Formula	Symmetry	Case	Functional	Result
Co4HfNbSi4	Cmmm	+0.8% uniaxial strain along [100]	v2-sregTM	D(E) averaged from about 0.2 eV below to about 0.2 eV above EF 0.454 states/eV per atom
rhombohedral Ta₂ZrWC₃ (tantalum zirconium tungsten carbide)	R3m, no. 160	fixed Ta₂NbWC₃ cell	HSE06	D(E) averaged from about 0.2 eV below to about 0.2 eV above EF 0.283 states/eV per atom
cubic W-Ru-Cu compound WRu₂Cu	Fm-3m, no. 225	-	r2SCAN	D(E) averaged from about 0.2 eV below to about 0.2 eV above EF 1.060 states/eV per atom; average band velocity magnitude at EF 3.131 10⁵ m/s; direction-averaged Drude plasma frequency 5.278 eV; (ρλ)_avg over directions 6.421 10⁻¹⁶ Ω m²
monoclinic Ta₃NbAsSb₃	Cm, no. 8	-	r2SCAN+SOC	D(E) averaged from about 0.2 eV below to about 0.2 eV above EF 0.223 states/eV per atom
tetragonal Sc₄ZrN₄ (scandium zirconium nitride)	I4/m, no. 87	-	LDA	D(E) averaged from about 0.2 eV below to about 0.2 eV above EF 0.322 states/eV per atom
hexagonal AlB₂ (aluminum boride)	P6/mmm, no. 191	+2.4% axial strain along [11-20] at fixed cross-section	SG4	D(E) averaged from about 0.2 eV below to about 0.2 eV above EF 0.124 states/eV per atom; ΔE vs. the undeformed cell 8.453 meV/atom; uniaxial stress (tension positive) 12.97 GPa
cubic Ni-In compound Ni₃In	Pm-3m, no. 221	-	r2SCAN	D(E) averaged from about 0.2 eV below to about 0.2 eV above EF 0.689 states/eV per atom; average band velocity magnitude at EF 2.979 10⁵ m/s; spin polarization P close to the Fermi level -64.24 %; largest atomic spin magnetic moment 0.354 Bohr magnetons
cubic V-W compound V₃W₅	Im-3m, no. 229	(110) biaxial strain, ε = +1.5%	PBEsol	D(E) averaged from about 0.2 eV below to about 0.2 eV above EF 0.562 states/eV per atom; ΔE vs. the undeformed cell 8.547 meV/atom; mean in-plane stress σ∥ (positive = tensile) 6.001 GPa